Computed values

Calculations on AgMn2InTe4 (silver manganese indium telluride) (space group I-42m) ((001)-plane biaxial strain: +0.75%) with PBEsol+U yield a theoretical smallest direct gap of 1.138 eV.
With HSE03+SOC, we obtain for W2NbSb (tungsten niobium antimonide) (space group P42/mmc) a density of states within about 0.2 eV of the Fermi level of 0.464 states/eV per atom.
Calculations on KBaHgSb (potassium barium mercury antimonide) (space group F-43m) with vdW-DF3-opt2 (remark: without LO-TO splitting) yield a highest zone-center phonon of 124 cm⁻¹.
Calculations on HgCu2GeSe2Te2 (space group Fmm2) (+1.6% biaxial (010) strain at constant perpendicular cell length) with PET-OMAD-S (machine-learned potential) yield an energy relative to the unstrained cell of 4.968 meV/atom and a mean in-plane stress, positive in tension of 1.885 GPa.